Computed values

r²SCAN on HSE06 geometries run on B1 MgO, F_O–V_Mg complex, +1 charge state, spin-1, near-Cs symmetry (remark: HSE06, which gave the structure, may spread the hole too far) finished: net spin on all the F atoms = 0.00 electrons, net spin on all the Mg atoms = -0.04 electrons, net spin on all the O atoms = 2.04 electrons